DFT results

We ran r2SCAN+rVV10 on La2Cr2CSi2 (space group #139) (under an applied pressure of 6 GPa) and found that its volume is 16.8 Å³/atom. We ran PBEsol on CdCeCu2 (space group #194) and found that its largest on-site spin moment is 0.105 Bohr magnetons.